Calculations on the (101) surface of Ni2 Ti3 (space group P4/mmm, #123) (8.7 Å film) with DFT-PBEsol yield a workfunction of 4.09 eV.